Relaxed structures from a DFT study of interstitial Ti in BiSbTe3 (P2/m)

They can include metastable forms and reference structures, such as a clean host or a free molecule. Learned potentials proposed many of the starting structures, and made any amorphous part.

A periodic cell (Bi10Sb10Te30Ti, net moment 4 μB), relaxed in DD-RSH-CAM:
51
Lattice="-7.5259 8.6777 0.0044 5.0161 4.3389 10.3884 2.5098 8.6777 -10.3928" pbc="T T T"
Sb 1.245 10.794 -8.463
Bi -2.471 13.028 -8.313
Te 0.093 8.669 -6.728
Te 3.726 10.828 -6.72
Te 0.146 12.955 -6.743
Te -3.82 15.16 -6.622
Ti -2.511 17.339 -5.206
Te -1.172 6.495 -3.783
Te -1.206 10.86 -3.759
Te -5.128 13.01 -3.692
Te 2.374 13.075 -3.657
Te -1.196 15.207 -3.689
Te 2.482 8.692 -3.621
Bi -2.441 8.651 -2.075
Bi -2.558 12.976 -2.063
Bi 4.976 13.001 -2.072
Sb 1.271 6.434 -1.973
Sb -6.272 10.742 -2.044
Sb 1.223 10.927 -1.917
Sb 1.281 15.232 -1.939
Bi -2.509 17.335 -1.809
Te 0.017 4.35 0.001
Te -3.745 6.471 -0.034
Te 3.754 6.484 0.028
Te 0.002 8.676 -0.013
Te -3.743 10.878 -0.042
Te 3.75 10.878 0.029
Te -0.006 13.012 -0.022
Te 7.472 12.985 -0.029
Te 3.77 15.19 -0.012
Te 0.056 17.381 0.024
Bi -4.994 8.702 1.772
Sb -1.225 6.42 1.912
Bi 2.557 4.385 2.047
Sb -1.257 10.937 1.951
Sb 6.241 10.92 1.954
Sb -1.253 15.293 2.049
Bi 2.444 8.698 2.056
Bi 2.45 13.059 2.075
Te -2.482 8.666 3.594
Te 5.084 8.651 3.676
Te -2.393 13.017 3.685
Te 1.206 6.494 3.75
Te 1.181 10.865 3.763
Te 1.219 15.213 3.791
Te 3.804 6.474 6.595
Te -3.719 10.85 6.628
Te -0.081 8.698 6.715
Te -0.078 13.035 6.702
Bi 2.583 8.635 8.295
Sb -1.212 10.769 8.419

A periodic cell (Bi10Sb10Te30Ti, net moment 2 μB), relaxed in DD-RSH-CAM:
51
Lattice="-7.5259 8.6777 0.0044 5.0161 4.3389 10.3884 2.5098 8.6777 -10.3928" pbc="T T T"
Sb 1.237 10.793 -8.463
Bi -2.443 13.016 -8.333
Te 0.075 8.669 -6.719
Te 3.735 10.82 -6.725
Te 0.143 12.953 -6.734
Te -3.814 15.176 -6.684
Ti -2.507 17.348 -5.211
Te -1.176 6.495 -3.773
Te -1.182 10.869 -3.739
Te -5.116 13.003 -3.678
Te 2.369 13.084 -3.668
Te -1.22 15.22 -3.676
Te 2.494 8.682 -3.619
Bi -2.446 8.653 -2.063
Bi -2.558 12.978 -2.057
Bi 4.951 13.014 -2.059
Sb 1.262 6.435 -1.978
Sb -6.279 10.759 -2.047
Sb 1.22 10.925 -1.93
Sb 1.287 15.239 -1.94
Bi -2.507 17.358 -1.787
Te 0.015 4.357 0.005
Te -3.751 6.465 -0.05
Te 0.001 8.677 -0.01
Te -3.751 10.864 -0.028
Te 3.752 10.883 0.039
Te -0.004 13.002 -0.023
Te 7.472 12.988 -0.039
Te -3.764 15.169 0.021
Te 3.769 15.186 -0.012
Te 0.057 17.379 0.031
Bi -5.003 8.678 1.769
Sb -1.222 6.426 1.924
Bi 2.559 4.38 2.039
Bi 2.452 8.696 2.046
Sb -1.25 10.93 1.964
Sb 6.245 10.922 1.957
Sb -1.247 15.275 2.046
Bi 2.455 13.058 2.065
Te -2.485 8.67 3.6
Te 1.185 6.485 3.727
Te 5.076 8.657 3.676
Te -2.407 13.02 3.672
Te 1.187 10.864 3.753
Te 1.206 15.223 3.77
Te 3.814 6.461 6.609
Te -0.061 8.69 6.705
Te -3.713 10.843 6.679
Te -0.062 13.031 6.706
Bi 2.578 8.637 8.305
Sb -1.218 10.765 8.414

A periodic cell (Bi10Sb10Te30Ti, charge +1, net moment 3 μB), relaxed in DD-RSH-CAM:
51
Lattice="-7.5259 8.6777 0.0044 5.0161 4.3389 10.3884 2.5098 8.6777 -10.3928" pbc="T T T"
Sb 1.245 10.823 -8.403
Bi -2.512 13.048 -8.327
Te 0.097 8.653 -6.726
Te 0.09 12.936 -6.697
Te 3.682 10.825 -6.629
Te -3.863 15.145 -6.62
Te -1.155 6.524 -3.79
Te -1.226 10.799 -3.771
Te -1.266 15.065 -3.76
Te 2.427 8.669 -3.698
Te -5.142 13.036 -3.666
Te 2.394 12.979 -3.693
Bi -2.486 8.608 -2.069
Sb 1.258 6.514 -1.984
Sb 1.252 10.777 -2.006
Bi -2.546 12.925 -2.044
Bi 5.002 13.047 -2.011
Sb 1.153 15.024 -2.011
Bi -2.495 17.251 -2.024
Sb -6.372 10.9 -1.945
Te 0.002 4.303 -0.054
Te 3.767 15.186 -0.064
Te -3.778 6.493 0.013
Te -0.043 8.674 0.026
Te 3.753 10.82 -0.031
Te 0.02 13.041 -0.043
Te 7.514 13.011 0
Te -3.761 15.157 -0.008
Te -0.001 17.316 0.012
Te -3.736 10.791 0.083
Sb -1.238 10.971 1.839
Bi 2.448 4.284 2.016
Bi 2.507 8.635 1.985
Sb 6.275 10.843 1.969
Bi 2.535 13.083 1.979
Sb -1.163 15.298 1.959
Sb -1.235 6.506 2.07
Bi -5.06 8.66 2.058
Te -2.452 13.067 3.625
Te 5.116 8.654 3.656
Te 1.367 10.868 3.723
Te 1.197 6.491 3.761
Te -2.561 8.374 3.823
Te 1.209 15.18 3.759
Ti -1.266 10.739 4.917
Te 3.806 6.518 6.643
Te -3.704 10.8 6.646
Te -0.108 8.756 6.723
Te -0.132 12.965 6.713
Bi 2.522 8.733 8.312
Sb -1.258 10.842 8.495

A periodic cell (Bi10Sb10Te30Ti, charge +2, atomic moments summing to 1.5 μB), relaxed in r2SCAN+rVV10 with forces of up to 0.10 eV/Å left:
51
Lattice="-7.5259 8.6777 0.0044 5.0161 4.3389 10.3884 2.5098 8.6777 -10.3928" pbc="T T T"
Sb 1.222 10.853 -8.378
Bi -2.499 13.066 -8.321
Te 0.059 8.666 -6.707
Te 0.088 12.999 -6.674
Te 3.675 10.828 -6.625
Te -3.83 15.189 -6.623
Te -1.181 6.475 -3.802
Te -1.218 10.79 -3.798
Te -1.244 15.114 -3.78
Te 2.44 8.658 -3.702
Te -5.126 12.99 -3.715
Te 2.403 12.993 -3.685
Bi -2.455 8.605 -2.082
Bi -2.534 12.92 -2.092
Sb 1.279 6.494 -2.011
Sb 1.257 10.785 -2.01
Sb -6.356 10.904 -1.959
Bi 4.999 13.045 -2.026
Sb 1.15 15.057 -2.002
Bi -2.499 17.26 -2.018
Te 0 4.307 -0.037
Te -3.778 6.501 0.018
Te -0.014 8.624 -0.036
Te -3.76 10.796 -0.011
Te 3.749 10.825 -0.019
Te -0.014 12.993 -0.027
Te 7.512 13.018 0.005
Te -3.773 15.144 -0.02
Te 3.75 15.171 -0.011
Te -0.009 17.311 0.038
Sb -1.256 10.856 1.874
Sb -1.149 15.305 1.947
Bi 2.472 4.249 2.01
Bi 2.516 8.603 1.971
Bi -5.092 8.693 2.032
Sb 6.248 10.873 1.998
Bi 2.496 13.092 1.992
Sb -1.189 6.501 2.055
Te 5.093 8.651 3.647
Te -2.416 12.97 3.63
Te 1.242 6.453 3.749
Te -2.461 8.577 3.725
Te 1.254 10.826 3.745
Te 1.212 15.201 3.765
Ti -1.256 10.799 5.137
Te 3.787 6.528 6.642
Te -3.757 10.812 6.611
Te -0.115 8.669 6.746
Te -0.13 12.98 6.71
Bi 2.541 8.721 8.348
Sb -1.254 10.869 8.509

A periodic cell (Bi10Sb10Te30Ti, charge +2, net moment 2 μB), relaxed in HSE06:
51
Lattice="-7.5259 8.6777 0.0044 5.0161 4.3389 10.3884 2.5098 8.6777 -10.3928" pbc="T T T"
Te 2.498 8.756 -10.32
Sb 1.217 10.862 -8.372
Bi -2.483 13.111 -8.307
Te 0.071 8.686 -6.71
Te 0.117 13.047 -6.699
Te 3.685 10.881 -6.61
Te -3.801 15.245 -6.626
Te -1.163 6.536 -3.746
Te 2.452 8.689 -3.666
Te -1.181 10.845 -3.735
Te -5.11 13.028 -3.696
Te -1.22 15.165 -3.728
Te 2.424 13.032 -3.644
Sb -6.363 10.85 -2.067
Sb 1.288 6.5 -2.03
Bi -2.404 8.665 -2.001
Sb 1.285 10.821 -2.008
Bi -2.515 12.956 -2.05
Bi 5.005 13.099 -1.974
Sb 1.137 15.069 -1.959
Bi -2.492 17.276 -1.974
Te 0.036 13.085 -0.062
Te -0.015 4.379 0.049
Te 3.774 6.524 0.012
Te -3.738 6.553 0.033
Te 0.033 8.658 -0.027
Te -3.77 10.852 -0.027
Te 3.779 10.869 0.014
Te 3.779 15.235 0.022
Te 0.016 17.36 0.037
Sb -1.26 10.798 1.772
Bi 2.466 4.29 2.042
Sb -1.129 6.428 1.957
Bi 2.551 8.632 2.009
Sb 6.266 10.903 2.003
Bi 2.513 13.119 1.999
Sb -1.143 15.285 2.028
Bi -5.096 8.761 2.08
Te -2.365 8.795 3.605
Te -2.392 12.987 3.579
Te 1.239 6.492 3.731
Te 5.13 8.688 3.673
Te 1.188 10.886 3.657
Te 1.243 15.249 3.758
Ti -1.259 10.923 5.212
Te 3.768 6.562 6.649
Te -0.118 8.826 6.814
Te -3.69 10.873 6.762
Te -0.072 13.047 6.791
Bi 2.528 8.777 8.359
Sb -1.26 10.851 8.655

A periodic cell (Bi10Sb10Te30Ti, charge +2, atomic moments summing to 1.6 μB), relaxed in r2SCAN+rVV10 with forces of up to 0.11 eV/Å left:
51
Lattice="-7.5259 8.6777 0.0044 5.0161 4.3389 10.3884 2.5098 8.6777 -10.3928" pbc="T T T"
Te 2.479 8.695 -10.374
Sb 1.215 10.856 -8.347
Bi -2.512 13.056 -8.328
Te 0.063 8.653 -6.691
Te 0.097 13.002 -6.67
Te 3.687 10.826 -6.609
Te -3.834 15.184 -6.62
Te -1.189 6.475 -3.808
Te -1.214 10.796 -3.788
Te -1.239 15.14 -3.793
Te 2.43 8.667 -3.718
Te -5.132 12.986 -3.724
Te 2.394 13.015 -3.702
Bi -2.453 8.603 -2.074
Bi -2.521 12.937 -2.082
Sb 1.285 6.472 -2.049
Sb 1.266 10.803 -2.027
Sb -6.381 10.882 -1.991
Bi 4.981 13.05 -2.028
Sb 1.16 15.123 -2.04
Bi -2.521 17.257 -2.015
Te 0.004 4.31 -0.026
Te -3.756 6.503 0.033
Te 0.01 8.612 -0.049
Te -3.785 10.803 -0.033
Te 3.748 10.826 -0.015
Te -0.01 13.014 -0.038
Te -3.776 15.143 -0.011
Te 3.749 15.173 -0.014
Te -0.019 17.303 0.039
Sb -1.242 10.824 1.712
Bi 2.485 4.253 2.035
Sb -1.165 6.484 2.034
Bi 2.527 8.6 1.998
Bi -5.089 8.693 2.04
Sb 6.241 10.852 2.008
Bi 2.499 13.08 2.003
Sb -1.159 15.244 1.981
Te -2.412 8.649 3.646
Te -2.383 12.92 3.624
Te 5.112 8.638 3.675
Te 1.188 10.827 3.694
Te 1.238 6.459 3.766
Te 1.214 15.19 3.774
Ti -1.266 10.811 5.173
Te 3.776 6.516 6.612
Te -0.136 8.712 6.743
Te -3.709 10.813 6.675
Te -0.148 12.942 6.745
Bi 2.533 8.713 8.347
Sb -1.27 10.883 8.653
